{"formula": "graphite(0001)", "case": "one impact of a neutral 14 eV Ar atom, incident at 45° from the normal, on a line that passes 2.00 Å from C at the top and 1.01 Å from C at the top, slab at 0 K, depths below the host's highest atom, negative above it", "xc": "r²SCAN molecular dynamics", "remark": "one trajectory, not a mean", "gain in potential energy (at 45.6 fs) [eV]": 4.45, "gain in potential energy (at 57.7 fs) [eV]": 4.73, "gain in potential energy (at 69.6 fs) [eV]": 4.54, "gain in potential energy (at 81.5 fs) [eV]": 3.93, "gain in potential energy (at 93.2 fs) [eV]": 4.03, "gain in potential energy (at 105 fs) [eV]": 4.09}
{"formula": "180° DW on (101̄0) in wurtzite-type Al₀.₆₆₇Mg₀.₂₂₂Ta₀.₁₁₁N", "case": "the zigzag inversion boundary IDB*, one random arrangement of 216 sites", "xc": "r²SCAN on r²SCAN+rVV10 geometries", "remark": "not checked against measurements; the walls aren't all flat", "wall energy [mJ/m²]": 198, "mean barrier for the wall to move one step, held flat [mJ/m²]": 318}
{"formula": "amorphous InGaZnO4 of low density (5.53 g/cm³)", "case": "O atom (bonded to 1 In, 1 Ga and 2 Zn; 2.84 Å from the defect) at interstitial H (charge +1; as a hydroxyl; nearest metals Zn at 2.4 Å, Ga at 2.5 Å, Ga at 2.5 Å, In at 2.6 Å and In at 3.0 Å)", "xc": "r²SCAN", "remark": "such values missed their lab check; a learned potential made the glass", "quadrupole coupling C_Q of ¹⁷O [MHz]": 1.85, "field-gradient asymmetry η": 0.78}
{"formula": "(2×1)-reconstructed Ge(100) surface with each dimer capped by one OH and one H and all OH on the same side of the row", "case": "band of the symmetric N-C stretch of CH3 bonded to N (mixed with the rock of CH3 bonded to N; 3 modes per cell) at the reacting site after the step O-H* + Hf(NMe2)4 → O-Hf(NMe2)3* + HNMe2, 1.3 nm² cell", "xc": "PBEsol", "remark": "not checked against measurements; the product may have lower forms", "infrared intensity (per cell, field normal to the surface) [km/mol]": 7.9}
{"formula": "N/Al(110) with 1.1 N atoms nm⁻² adsorbed on the originally clean surface", "case": "removal of one surface atom as Al(g), 0.90 nm² cell", "xc": "RPBE//r²SCAN+rVV10", "remark": "not checked against measurements; an upper bound", "removal energy (at the easiest site found, with any ligands taken from the surface) [eV]": 3.15}
{"formula": "Rh on Ta's site in amorphous TaC", "case": "mean over sites", "xc": "PBEsol on r²SCAN geometries", "remark": "not checked against measurements; a learned potential made the glass; some hops don't start from their lowest state; some hops differ from the host atom's; sites were chosen for an easy hop of the host's atom", "binding energy to a neighbouring Ta vacancy (positive if they attract) [eV]": -0.25, "activation energy of the vacancy hop relative to Ta's own (barrier difference less binding) [eV]": -0.57}
{"formula": "OH adsorbed on Rh(211) already carrying 7.5 O adatoms per square nanometre", "case": "1.07 nm² cell", "xc": "r²SCAN+rVV10//rev-vdW-DF2", "remark": "the same calculation in rev-vdW-DF2 missed its lab check on clean surfaces; the slab's lower magnetic state isn't used", "formation energy (against H2O(g) and H2(g)) [eV]": -0.20, "change in adsorption energy from the clean surface (positive if weaker) [eV]": 0.50}
{"formula": "splitting of a free, rearranged VH₃⁺ ion into neutral VH₂ and a singly charged hydrogen cation", "xc": "ωB97M-V//ωB97X-D3(BJ)", "remark": "not checked against measurements", "dissociation energy at 0 K [eV]": 8.78}
{"formula": "rearranged form of bare monoclinic HfO2(001), after replacing 2.8 O per nm² by 2 Br each", "case": "removal of one surface atom as HfBr4(g), 1.05 nm² cell", "xc": "rev-vdW-DF2//r²SCAN+rVV10", "remark": "not checked against measurements; a rebuilt layer, which a real surface needn't reach; an upper bound", "removal energy (at the easiest site found, with any ligands taken from the surface) [eV]": 3.97}
{"formula": "the gas-phase protolysis MoCl4 + CH3OH → Mo(CH3O)Cl3 + HCl", "xc": "transition-state theory with Eckart tunneling on r²SCAN-D4//ωB97X-D3(BJ)", "remark": "the same calculation in ωB97M-V missed its lab check on rates", "log10 of the rate constant in cm³ molecule⁻¹ s⁻¹ (100 °C, high-pressure limit)": -12.8, "log10 of the rate constant in cm³ molecule⁻¹ s⁻¹ (200 °C, high-pressure limit)": -12.9, "log10 of the rate constant in cm³ molecule⁻¹ s⁻¹ (300 °C, high-pressure limit)": -12.9, "log10 of the rate constant in cm³ molecule⁻¹ s⁻¹ (400 °C, high-pressure limit)": -12.9}
{"formula": "[CrF₂(H₂O)₃] dissolved in water", "case": "square pyramidal, quintet", "xc": "B3LYP-D4/C-PCM with no outer waters", "bond length from Cr to F [Å]": 1.934, "shortest bond length from Cr to water [Å]": 2.112, "longest bond length from Cr to water [Å]": 2.447}
{"formula": "F on O's site in amorphous In-Ga-Zn oxide (In:Ga:Zn = 2:1:2)", "case": "at an O site originally bonded to Ga at 1.94 Å, Zn at 1.98 Å, Zn at 1.99 Å, In at 2.22 Å", "xc": "HISS", "remark": "a learned potential made the glass; not checked against measurements; one site in one model; in a larger cell the conduction band may take its electrons", "transition level below conduction band (+1/-1) [eV]": -0.96}
{"formula": "decomposition of surface-bound RuI₃ to RuI₂* and I* on Ru/Si-terminated CsCl-type RuSi (110)", "xc": "optB88-vdW//rev-vdW-DF2", "remark": "the same calculation in rev-vdW-DF2 missed its lab check", "activation barrier from the adsorbed reactant [eV]": 0.13}
{"formula": "Mo (bcc) sigma-5 (210)[001] symmetric tilt boundary containing Mn", "case": "one solute atom per 0.89 nm²", "xc": "PBEsol", "remark": "only its sign in r2SCAN was checked against measurements; the fracture surfaces are metastable", "Rice-Wang change in the work of separation per solute atom (negative if embrittling) (solute left where the cleavage finds it) [eV]": 0.10}
{"formula": "oxygen vacancy in amorphous In–Ga–Zn–O (In:Ga:Zn = 1:1:2)", "case": "162-atom sample no. 3, Fermi level at the conduction band minimum, against ½O2", "xc": "HISS", "remark": "a learned potential made the glass; not checked against measurements", "formation energy at the most stable site (charge +2) [eV]": 2.80, "formation energy at the most stable site (charge 0) [eV]": 2.84}
{"formula": "HfO2/SiO2 on Si(110)", "case": "Si atom (bonded to 3 O at 1.62 to 1.64 Å and 1 Si at 2.31 Å; 1.3 Å from the defect's centre; 2.1 Å into the amorphous SiO2 from the Si/SiO2 interface at the channel's upper face) at an O vacancy (charge 0; 2.5 Å into the amorphous SiO2 from the Si/SiO2 interface at the channel's upper face) in a stack", "xc": "PBEsol ΔSCF on HSE06 geometries", "remark": "atoms' shifts narrowly missed their lab check; one small model of the interface; the frozen core made Si's shifts 12% too large in test molecules", "core-level Si 2p binding-energy shift (relative to the same atom without the defect) [eV]": -0.54, "initial-state part of the Si 2p shift (relative to the same atom without the defect) [eV]": -0.19, "final-state (screening) part of the Si 2p shift (relative to the same atom without the defect) [eV]": -0.35}
{"formula": "amorphous In-Ga-Zn oxide (In:Ga:Zn = 1:3:2)", "case": "Zn atom (bonded to 5 O at 2.01 to 2.19 Å), defect-free, quenched sample 5", "xc": "r²SCAN", "remark": "such values missed their lab check; a learned potential made the glass", "quadrupole coupling C_Q of ⁶⁷Zn [MHz]": -18.3, "field-gradient asymmetry η": 0.71}
{"formula": "wurtzite AlN with Sc on 41.7% of the cation sites", "case": "(0001) film at -1% biaxial strain, one quasi-random Al28Sc20N48 cell", "xc": "HSE06 on r²SCAN+rVV10 geometries", "remark": "this method missed its lab check", "calculated band gap (counting any defect levels) [eV]": 4.66}
{"formula": "gas-phase reaction WCp2H2 → WCpH2 + Cp", "xc": "a collision-limit estimate on ωB97M-V//PBE0-D3(BJ)", "remark": "not checked against measurements; unsure, as CCSD(T) disagrees; a ground state's spin is unsure", "log10 of an upper bound on the high-pressure rate constant in s⁻¹ (200 °C)": -34.6, "log10 of an upper bound on the high-pressure rate constant in s⁻¹ (300 °C)": -24.7, "log10 of an upper bound on the high-pressure rate constant in s⁻¹ (400 °C)": -17.7}
{"formula": "tetragonal ZrO₂ (P42/nmc) with Ge on 12.5% of cation sites in a layer-by-layer filling of adjacent cation planes normal to the polar phase's c axis", "case": "stress-free, Zr28Ge4O64 cell", "xc": "HSE06", "remark": "not checked against measurements; the tetragonal cell is distorted, and is tetragonal only on average", "calculated band gap (counting any defect levels) [eV]": 5.83}
{"formula": "amorphous In-Ga-Zn oxide (In:Ga:Zn = 5:1:6)", "case": "O vacancy (charge +1; the missing O was bonded to 4 In; nearest metals In at 1.7 Å, In at 2.2 Å, In at 2.3 Å, In at 2.4 Å and Zn at 3.7 Å)", "xc": "r²SCAN", "remark": "not checked against measurements; a learned potential made the glass; it may ionize in a larger cell; this form is never the stable one in HSE06", "standard deviation of the whole ESR pattern from In, Ga and H hyperfine splittings [mT]": 236.5, "standard deviation of the whole ESR pattern from In, Ga and H hyperfine splittings (without the nucleus that adds most) [mT]": 81.0, "participation ratio of the spin (as a share of a cell of about 160 atoms)": 0.127}
{"formula": "amorphous Si3N4 with 4.3 F and 4.3 NH per nm²", "case": "surface N atom (bonded to H and 2 Si; 1.8 Å below the surface's top heavy atom; one of 5 alike)", "xc": "PBEsol ΔSCF on r²SCAN+rVV10 geometries", "remark": "its lab check passed, but had no case like this; one small patch, and a learned potential made the glass; the surface is metastable, as it has a lower form", "core-level N 1s binding energy (from the vacuum level, calibrated to one measured line) [eV]": 403.42, "core-level N 1s binding-energy shift (relative to the substrate's own line) [eV]": 0.49}
{"formula": "the reaction CO* → C* + O* on Al-terminated θ-CuAl2(001) precovered with 10.9 O per nm²", "case": "1.46 nm² cell", "xc": "optB88-vdW//rev-vdW-DF2", "remark": "the same calculation in rev-vdW-DF2 missed its lab check on clean surfaces' barriers; the layer has a lower arrangement that the search missed; the saddle has no imaginary mode on a rigid slab; the surface itself rearranges; the layer rearranges into a higher form than its reference, and a lower one may exist; may include a further rebuilding of the surface; any barrier to entering the layer is left out; the saddle is mainly another motion than the bond's breaking", "energy of the transition state relative to the gas-phase reactant [eV]": -0.56}
{"formula": "hydroxylated monoclinic ZrO₂(1̄11) with 4.5 bridging OH nm⁻²", "case": "dicarbonyl(methylcyclopentadienyl)(nitrosyl)molybdenum adsorbed, 1.33 nm² cell", "xc": "rev-vdW-DF2//r²SCAN+rVV10", "remark": "not checked against measurements", "molecular adsorption energy (negative if bound) [eV]": -0.82}
{"formula": "orthorhombic GeSe", "case": "Cl_Se, with the pure elements as reservoirs", "xc": "r²SCAN+rVV10 with HSE06 band edges", "remark": "not checked against measurements", "formation energy with Fermi level in mid gap [eV]": -0.15, "most stable charge with Fermi level in mid gap [e]": 1}
{"formula": "the gas-phase ligand exchange MoCl5 + Si2H6 → MoHCl4 + SiH3SiH2Cl", "xc": "transition-state theory with Eckart tunneling on ωB97M-V//ωB97X-D3(BJ)", "remark": "not checked against measurements", "log10 of the rate constant in cm³ molecule⁻¹ s⁻¹ (100 °C, high-pressure limit)": -21.6, "log10 of the rate constant in cm³ molecule⁻¹ s⁻¹ (200 °C, high-pressure limit)": -20.2, "log10 of the rate constant in cm³ molecule⁻¹ s⁻¹ (300 °C, high-pressure limit)": -19.2, "log10 of the rate constant in cm³ molecule⁻¹ s⁻¹ (400 °C, high-pressure limit)": -18.5}
{"formula": "Os₂Al₃", "sg": "I4/mmm", "case": "Al_Os", "xc": "PBEsol + dilute-defect thermodynamics", "remark": "not checked against measurements", "effective formation energy at low temperature (stoichiometric crystal) [eV]": 1.37}
{"formula": "YF₃(010)", "case": "reaction YH* + F* + H2(g) → YH2* + HF(g) at a top Y atom (originally bonded to 8 F), 1.66 nm² cell", "xc": "HSE06-D3(BJ)//r²SCAN+rVV10", "remark": "not checked against measurements", "reaction energy of the ligand's uptake [eV]": 2.07}
{"formula": "IrO + O⁺ + 2e⁻ channel in the electron ionization of gas-phase IrO₂", "xc": "r²SCAN-D4//ωB97X-D3(BJ)", "remark": "not checked against measurements; includes a large, rough spin-orbit shift; a ground state's spin is unsure", "thermochemical threshold energy at 0 K [eV]": 19.46}
{"formula": "F-doped silicon oxide (SiOF) with 7 at.% F (amorphous Si₃₆F₈O₆₈ model)", "case": "reaction Si-F + HCl → Si-Cl + HF of one molecule with one Si-F bond, at one 1.58 Å bond picked for a low transition state, with the attacked Si bonded to F at 1.58, O at 1.61, O at 1.61 and O at 1.61 Å, and the leaving F to 1 Si", "xc": "transition-state theory on r²SCAN+rVV10", "remark": "not checked against measurements; the glass is a bond-switching model; no tunnelling or back reaction", "log10 of the prefactor in s⁻¹ (including the zero-point term, 900 °C)": 12.0}
{"formula": "4H-SiC", "case": "Oᵢ-Oᵢ associate, 4H polytype, charge -1, spin 1/2, about C1 symmetry, nucleus: Si with 1 O at 1.81 Å and 4 C at 1.90 to 2.00 Å, 2.0 Å from the atom with the most spin", "xc": "PBEsol on HSE06 geometries", "remark": "this charge is never the stable one", "net spin on the atom (in its Voronoi cell) [electrons]": 0.013}
{"formula": "Ru (0001), bare", "case": "reaction Ru(tmm)(CO)3 → Ru(tmm)(CO)2* + CO* (Ru(tmm)(CO)3 = tricarbonyl(trimethylenemethane)ruthenium) at a full inhibitor layer of ethanethiol (bound by EtSH → C2H5S* + ½ H2; 6.3 per nm²), less one molecule per cell,, 1.57 nm² cell, gas at 10 Pa", "xc": "transition-state theory on r²SCAN+rVV10", "remark": "not checked against measurements; a spectator ligand has slipped on or left its metal; from a constrained structure, not a true saddle; the inhibitors move aside, over an unknown barrier; the product can fall back, so it assumes a further step that takes 1 s; the top may be a constrained point on the way into the layer; with estimated vibrations", "log10 of the net rate per site in s⁻¹, ignoring competing reactions (150 °C)": -16.2, "log10 of the net rate per site in s⁻¹, ignoring competing reactions (250 °C)": -15.3, "log10 of the net rate per site in s⁻¹, ignoring competing reactions (350 °C)": -15.1}